HfCp2Me2 adsorbed on bare Ru(0001), coverage 0.99 per nm², reacted: split into HfC11H13 (on Ru) and CH3 (on Ru), 1 Hf-C bond opened and 1 Hf-H bond formed
functional: vdW-DF2
remark: the same calculation in r2SCAN+rVV10 missed its lab check; other products may be lower
E_ads for reactive adsorption from the gas phase (negative if exothermic): -0.62 eV

germanium-doped Hf0.5Zr0.5O2, monoclinic P21/c polymorph, 6.25% cation-site doping, clamped to the polar phase's (001) plane at -3% biaxial strain, in its own lowest orientation, one quasi-random Hf15Zr15Ge2O64 cell
functional: r2SCAN+rVV10
unit-cell angle β: 97.2 °
volume/cation: 33.34 Å^3
mean of the two in-plane normal stresses (positive in tension): -11.0 GPa

θ-TaN, vacant Ta site paired with an In dopant on a Ta site, in the lowest form on its migration path
functional: RPBE
remark: a rival form or path lies close; not checked against measurements
algebraically smallest eigenvalue of Pij, the elastic dipole tensor (positive if the crystal expands): -10.5 eV
second-largest principal component of the elastic dipole tensor (positive if the defect expands the lattice): 6.3 eV
P1 (elastic dipole principal values ordered P1 ≥ P2 ≥ P3, positive for dilatation of the crystal): 8.7 eV

O vacancy (V_O) in an MIM stack of amorphous Al2O3 with Pt(111) electrodes, 7.5 Å from the electrode's outer plane at interface 1, in the amorphous Al2O3, at a site bonded to 3 Al, 9.9×10¹³ per cm²
functional: HSE
remark: one site in one model; includes another atom's leaving its site; includes a wider rearrangement of the stack; a lone defect's would differ; run without spin; not checked against measurements
formation energy with EF at the electrode Fermi level, relative to O2 molecules: 2.95 eV
ΔE(O at this site → O interstitial inside the metal electrode), negative if downhill: 3.79 eV
O transfer energy from this site to the nearer interface (negative = favourable): 2.14 eV

amorphous Al2O3 with 7.2 OH per nm², reaction C5HF6O2* + H* → Hhfac at a full inhibitor layer of hexafluoroacetylacetone (enol) (bound by Hhfac + OH* → C5HO2F6* + H2O; 2.7 per nm²), 1.11 nm² cell
functional: transition-state theory on optB88-vdW//r2SCAN+rVV10
remark: r2SCAN+rVV10 missed its lab check on layers' densities and losses; one patch of a glass that a learned potential made; the loss may only thin the layer; the slab has a lower form
log10 of the net rate per site in s⁻¹ at 150 °C, ignoring competing reactions: -3.9
log10 of the net rate per site in s⁻¹ at 250 °C, ignoring competing reactions: 0.5
log10 of the net rate per site in s⁻¹ at 350 °C, ignoring competing reactions: 3.4
log10 of the net rate per site in s⁻¹ at 450 °C, ignoring competing reactions: 5.5

the aqueous cleavage of the Si-O bond of Si(OSiH3)3-OH (a cluster model of SiO2) by water, 3 further explicit waters, in pure water, associative path
functional: PBE0-D3(BJ)/SMD//B3LYP-D4
remark: this method missed its lab check; the change with temperature is unreliable
log₁₀(k_TST/s⁻¹) per bond (pure H₂O, 80 °C): -0.1
log₁₀(k_TST/s⁻¹) per bond (pure H₂O, 160 °C): 0.5

beta-Si3N4, Pt interstitial defect, in the growth that favours it most, with chemical potentials relative to the elements of -0.35 eV for Pt
functional: r2SCAN with HSE06 band edges
remark: a lower state may be missing; not checked against measurements
energy of formation for net charge +2 with the electron chemical potential at the VBM: 1.87 eV
energy of formation for net charge +1 with the electron chemical potential at the VBM: 2.97 eV
energy of formation for net charge 0 with the electron chemical potential at the VBM: 4.86 eV
energy of formation for net charge -1 with the electron chemical potential at the VBM: 8.91 eV
energy of formation for net charge -2 with the electron chemical potential at the VBM: 12.88 eV
energy of defect formation with the Fermi level at the gap centre: 4.86 eV

bare a-InGaZnO4, Cl atom (bonded to B) of intact adsorbed BCl3, coverage 0.86 per nm²
functional: r2SCAN ΔSCF on r2SCAN+rVV10 geometries
remark: its lab check passed, but had no case like this; one small patch, and a learned potential made the glass; partly dissociated, with a bond stretched by over 18%; at best metastable, as a reacted form is lower
Cl 2p3/2 XPS binding energy referred to the vacuum level of the surface before adsorption and calibrated to a single measured peak: 205.25 eV

reaction Sn(OH)2(g) → Sn(OH)(g) + OH(g)
functional: PBE0-D3(BJ)//ωB97X-D3(BJ)
remark: not checked against measurements
dissociation energy at 0 K: 3.98 eV

reaction of adsorbed MoO2(NH)Br with adsorbed H to produce adsorbed MoO2(NH) and HBr on the Mo/N-terminated (001) surface of β-Mo2N
functional: harmonic transition-state theory on r2SCAN+rVV10//rev-vdW-DF2
remark: the same calculation in rev-vdW-DF2 missed its lab check on barriers; the program warned about an electronic state; only an estimate, as no saddle converged
200 °C forward rate constant per site at unit coverages, log10(k/s⁻¹): -17.9
300 °C forward rate constant per site at unit coverages, log10(k/s⁻¹): -12.2
400 °C forward rate constant per site at unit coverages, log10(k/s⁻¹): -8.1

rutile TiO2 with 1 Sc for Ti and 1 interstitial H in 16 formula units, lowest arrangement found, stress-free, space group P1, the ideal rutile cell's axes a ≤ b
functional: DFT-LDA
remark: not checked against measurements; the rutile cell can't hold a distortion that may lower it; functionals disagree on how polar it is; undoped rutile TiO2 comes out much too soft; includes local shifts around the defects
mean Ti polar displacement ⟨ua⟩: 0.015 Å
mean polar displacement Δ_Ti along b: 0.006 Å
average Ti polar off-centering along c: 0.012 Å

rutile-structured TiO2 with 1 magnesium substituted for titanium and 1 missing oxygen atom per 8 formula units, lowest arrangement found, (110) film at -2% biaxial strain, space group Cm, the ideal rutile cell's axes a ≤ b
functional: PBEsol on r2SCAN+rVV10 geometries
remark: this method missed its lab check; for one orientation of the dopants
ion-clamped dielectric constant in the a direction: 5.90
high-frequency relative permittivity ε∞ in the b direction: 5.90
high-frequency dielectric constant along c: 6.68

crystalline GaF3 [R-3c], etch reaction GaF3(s) + 2 Hacac(g) → GaF(acac)2(g) + 2 HF(g)
functional: RPBE//r2SCAN+rVV10
remark: only r2SCAN+rVV10 has a lab check's verdict
overall reaction energy, normalized per atom removed: 0.69 eV

the gas-phase dissociative ionization e⁻ + CuCl → Cu⁺ + Cl + 2 e⁻
functional: PBE0-D3(BJ)//ωB97X-D3(BJ)
remark: not checked against measurements
thermochemical reaction threshold ΔE(0 K): 11.61 eV

the reaction Al(CH3)2* → Al(CH3)* + CH3* on Mo(111)
functional: rev-vdW-DF2
remark: this method missed its lab check
energy barrier for the surface reaction from the adsorbed initial state: 0.37 eV

slab model of the orthorhombic Pca21 HfO2 (111) surface (free-standing, 8 cation layers), polar axis c, in-plane lattice relaxed, with areas as cut, bare
functional: PBEsol on r2SCAN+rVV10 geometries
remark: not checked against measurements
bulk energy difference ΔE, parent phase minus monoclinic (P21/c) phase: 60.0 meV per cation
vacuum level on the side the polarization points toward minus that on the opposite side: -3.48 eV

ordered In0.75Al0.25As [P-43m], Cr dopant on an In site, an ordered alloy
functional: HSE
remark: spin-orbit coupling matters here, and is left out; less sure for a partly filled d or f shell; a charge may not be stable; this method missed its lab check
(0/+1) thermodynamic transition level above the valence band edge: 0.04 eV
(0/+1) thermodynamic transition level below the conduction band edge: 1.00 eV

vacancy-compensated Fe-doped Pca2₁ Hf0.5Zr0.5O2, Fe on 12.5% of cation sites and vacancies on 3.12% of O sites, stress-free, one quasi-random Hf14Zr14Fe4O62 cell
functional: r2SCAN+rVV10
average Bader charge per Fe atom: 1.87 e
average Bader charge per Hf atom: 2.72 e
average Bader charge per Zr atom: 2.68 e
average Bader charge per O atom: -1.34 e

the gas-phase dissociative ionization e⁻ + Zn(allyl)Me → Zn(allyl) + CH3⁺ + 2 e⁻
functional: PBE0-D3(BJ)//ωB97X-D3(BJ)
remark: not checked against measurements
thermochemical reaction threshold ΔE(0 K): 12.90 eV

hydrogenated amorphous silicon carbonitride (SiCN:H) with 39% H (modelled as Si36N22C28H54), one CO2 molecule, at one cell's lowest site, centred 2.84 Å from the nearest atom of the undisturbed glass, closest contact O to H 2.66 Å
functional: r2SCAN+rVV10
remark: not checked against measurements; the glass is a bond-switching model; for the intact gas, which may also react with the glass
incorporation energy relative to the isolated gas species (negative if bound): -0.43 eV
zero-point energy (ZPE) contribution to the energy of solution: 0.01 eV

Ge-substituted Pca2₁ ZrO2, 6.25% of cation sites, clamped to the polar phase's (111) plane at -1% biaxial strain, in its own lowest orientation, one quasi-random Zr30Ge2O64 cell
functional: DFT-LDA
remark: not checked against measurements
relative energy (polar Pca2_1 film = 0): -0.1 meV per formula unit

antipolar orthorhombic (Pbca) ZrO2 with La on 3.12% of the cation sites and Ta on 3.12% of the cation sites, stress-free, one quasi-random Zr30LaTaO64 cell
functional: HSE06 on r2SCAN+rVV10 geometries
remark: not checked against measurements
highest occupied electronic level measured from that of the polar Pca2_1 structure, with energies lined up at the anions: -0.06 eV
ΔE_CBM vs polar Pca21 phase (anion alignment): -0.11 eV

ordered Hf0.5Zr0.5O2 [Pc], Ga dopant on a Hf site, polar orthorhombic phase, Hf and Zr in alternate (001) planes, charge 0, spin 1/2, about C1 symmetry, nucleus: O with 2 Hf at 2.02 to 2.23 Å and 1 Zr at 2.17 Å, 2.61 Å from the atom with the most spin
functional: DD-PBE0 on HSE06 geometries
remark: a lower, rearranged state exists
isotropic ¹⁷O HFCC: -13.3 MHz
¹⁷O dipolar hyperfine coupling T (A∥ = a_iso + 2T): -14.2 MHz
nuclear quadrupole coupling constant of ¹⁷O: 1.84 MHz
net unpaired spin inside the atomic Voronoi polyhedron: 0.082 electrons

gas-phase reaction InCp → In + Cp
functional: a collision-limit estimate on CCSD(T)//PBE0-D3(BJ)
remark: not checked against measurements; spin-orbit coupling is treated only roughly
log10(k∞,max/s⁻¹) at 200 °C: -17.3
log10(k∞,max/s⁻¹) at 300 °C: -11.3
log10(k∞,max/s⁻¹) at 400 °C: -7.1